DFT results

[PET-OMat-S (machine-learned potential)] AuBaNaTe2 in P2/c, #13: energy of formation = -1.04 eV/atom
[r2SCAN+D3(BJ)] NbS8SnTa2 in Pmm2, #25: energy of formation = -0.96 eV/atom
[r2SCAN+SOC] Mo8Pd in I4/mmm, #139: energy of formation = 0.12 eV/atom
[MACE-MPA-0 (machine-learned potential)] AgCo2Sc in P4/mmm, #123: energy of formation = 0.03 eV/atom
[PET-OMat-S (machine-learned potential)] Cl2Cs4I3Tl in P1, #1: energy of formation = -1.65 eV/atom
[HSE06] Nb2GaC MAX phase in P63/mmc (remark: doubtful: it includes the strain energy of another functional's geometry): energy of formation = -0.68 eV/atom
[PET-OMAD-S (machine-learned potential)] Cd2MgS2Se in Imm2, #44: energy of formation = -0.84 eV/atom
[r2SCAN+rVV10] AsGaGeTe in P3m1, #156 (remark: doubtful: it includes the strain energy of another functional's geometry): energy of formation = -0.18 eV/atom
[HSE06] CaPt3Ti2 in P4/mmm, #123: energy of formation = -0.97 eV/atom
[PET-MAD-S 1.6 (machine-learned potential)] LaYSeS in R3m: energy of formation = -2.27 eV/atom
[SG4] CuGa4InSe8 in P-42m, #111: energy of formation = -0.49 eV/atom
[MACE-MPA-0 (machine-learned potential)] As2O2Sr2Te3 in C2/m, #12: energy of formation = -1.35 eV/atom
[r2SCAN] MgZn3Te3Se in Amm2: energy of formation = -0.70 eV/atom
[mBEEF] rhombohedral Ba2BiO6Sb: energy of formation = -2.27 eV/atom
[RPA@r2SCAN] CuHLi in P4/mmm, #123: energy of formation = 0.11 eV/atom
[BLYP] Fe2Co3Pt in P4mm (remark: doubtful: it includes the strain energy of another functional's geometry): energy of formation = 0.01 eV/atom
[rev-vdW-DF2] MoSi4Ti in C2/m, #12 (remark: doubtful: it includes the strain energy of another functional's geometry): energy of formation = -0.43 eV/atom
[r2SCAN] BrCl3K2O2Os in Fmm2, #42: energy of formation = -1.44 eV/atom
[r2SCAN+SOC] AlGa2La4 in R-3m, #166: energy of formation = -0.44 eV/atom
[MACE-MPA-0 (machine-learned potential)] Mg2AlNbO6 in R3: energy of formation = -2.89 eV/atom
[WC] SrAg2Te2 in I4/mmm (remark: doubtful: it includes the strain energy of another functional's geometry): energy of formation = -0.65 eV/atom
[r2SCAN+SOC] Ba4N2FBr in R-3m: energy of formation = -1.73 eV/atom
[AM05] Pt2Sc3 in P-3m1, #164: energy of formation = -0.99 eV/atom
[LAK] Cu4MgSc in F-43m, #216 (remark: doubtful: it includes the strain energy of another functional's geometry): energy of formation = -0.18 eV/atom